Computed values

OsSi (Pm3̄m, No. 221), freestanding 1.25 nm thick membrane with (110) surface orientation, made, 6-layer slab at 300 K, current in the [11̄0] direction; r2SCAN meta-GGA (remark: not checked against measurements); Sharvin conductance per width G_Sh/W at a Fermi-level offset of -0.2 eV: 9.34 G₀/nm; Sharvin conductance per width G_Sh/W at a Fermi-level offset of -0.1 eV: 8.63 G₀/nm; Sharvin conductance per width G_Sh/W at a Fermi-level offset of +0.1 eV: 6.01 G₀/nm; Sharvin conductance per width G_Sh/W at a Fermi-level offset of +0.2 eV: 4.74 G₀/nm
MoP (P6̄m2, No. 187), freestanding 3.02 nm thick membrane with (0001) surface orientation, made, thickness 19 atomic layers, two Mo-terminated surfaces, plus an ordered top-side O adlayer, areal density 5.5 at./nm², T = 300 K, I ∥ [11̄00]; PBEsol on rescaled r2SCAN geometries (remark: not checked against measurements); Sharvin conductance per width G_Sh/W at a Fermi-level offset of -0.2 eV: 22.3 G₀/nm; Sharvin conductance per width G_Sh/W at a Fermi-level offset of -0.1 eV: 22.5 G₀/nm; Sharvin conductance per width G_Sh/W at a Fermi-level offset of +0.1 eV: 21.3 G₀/nm; Sharvin conductance per width G_Sh/W at a Fermi-level offset of +0.2 eV: 20.6 G₀/nm